−1% strained H2N-Si-O-Si(NH)-F surface dimer by VASP (PBE, half hole) => Si 2p core-level shift of the left atom 1.52 eV, right-atom Si 2p BE shift 2.13 eV